DFT results

crystal; space group; case; method; result
3R-WS₂; R3m; uniaxial ε_[1-100] = +2.4%, ε⊥ = 0; rev-vdW-DF2; "strain-induced change in total energy 7.211 meV/atom; longitudinal stress in uniaxial tension (+) or compression (−) 5.416 GPa"
TeSe₃O₈; Ama2; -1% [010] uniaxial strain; SCAN+rVV10; "strain-induced change in total energy 0.266 meV/atom; longitudinal stress in uniaxial tension (+) or compression (−) -0.343 GPa"
Pb5S2Se2Te; R3m; +2% uniaxial strain along [0001], other dimensions held; MACE-MPA-0 (machine-learned potential); "strain-induced change in total energy 2.222 meV/atom; longitudinal stress in uniaxial tension (+) or compression (−) 1.070 GPa"
BaPdGe3; I4mm; -3% uniaxial strain along [110], other dimensions held; SevenNet-l3i5 (machine-learned potential); "strain-induced change in total energy 5.313 meV/atom; longitudinal stress in uniaxial tension (+) or compression (−) -2.605 GPa"
NbZrSe₄; I-4m2; uniaxial ε_[001] = -1.5%, ε⊥ = 0; DFT-r2SCAN; "strain-induced change in total energy 1.023 meV/atom; longitudinal stress in uniaxial tension (+) or compression (−) -1.021 GPa"
ordered Sn₀.₄Si₀.₄Ge₀.₂; R3m; uniaxial ε_[0001] = -2.4%, ε⊥ = 0; GFN1-xTB (tight binding); "strain-induced change in total energy 5.737 meV/atom; longitudinal stress in uniaxial tension (+) or compression (−) -2.942 GPa"
wurtzite CdS; P6₃mc; uniaxial ε_[1-100] = +1.5%, ε⊥ = 0; rSCAN; "strain-induced change in total energy 1.445 meV/atom; longitudinal stress in uniaxial tension (+) or compression (−) 1.262 GPa"
Al₄Ag; R-3m; +1% [11-20] uniaxial strain; DFT-PBEsol; "strain-induced change in total energy 0.644 meV/atom; longitudinal stress in uniaxial tension (+) or compression (−) 1.298 GPa"
cinnabar (HgS); -; (11-20) in-plane biaxial strain of -1.6%; r2SCAN+D4+SOC; "strain-induced change in total energy 1.917 meV/atom; direction-averaged in-plane stress σip (positive for tension) -0.809 GPa"
wurtzite BP; P63mc; -3.6% uniaxial strain along [0001], other dimensions held; DFT-r2SCAN; "strain-induced change in total energy 24.31 meV/atom; longitudinal stress in uniaxial tension (+) or compression (−) -19.22 GPa"
Zn₃AgKO₄; Cm; (010) in-plane biaxial strain of +2.4%; MACE-MPA-0 (machine-learned potential); "strain-induced change in total energy 6.625 meV/atom; direction-averaged in-plane stress σip (positive for tension) 3.001 GPa"
Mg₄CsPAs₂; P4/mmm; (100) in-plane biaxial strain of +2%; DFT-PBEsol; "strain-induced change in total energy 4.242 meV/atom; direction-averaged in-plane stress σip (positive for tension) 1.277 GPa"
ZnNa₂SiS₂Se₂; Fmm2; (010) in-plane biaxial strain of +1.2%; DFT-r2SCAN; "strain-induced change in total energy 2.013 meV/atom; direction-averaged in-plane stress σip (positive for tension) 1.091 GPa"
Li2TeIBr5; Cm; +2% uniaxial strain along [100]; r2SCAN+D3(BJ); "strain-induced change in total energy 1.221 meV/atom; longitudinal stress in uniaxial tension (+) or compression (−) 0.665 GPa"
Rb₃CsTeHI; Imm2; strained +1.5% in shear between [100] and [010]; PBEsol+D3; "strain-induced change in total energy 0.188 meV/atom; shearing stress (τ) 0.100 GPa"
ordered Sc₀.₂₅Al₀.₇₅N; P3m1; (0001) in-plane biaxial strain of +0.5%; PET-MAD-S 1.6 (machine-learned potential); "strain-induced change in total energy 0.615 meV/atom; direction-averaged in-plane stress σip (positive for tension) 1.712 GPa"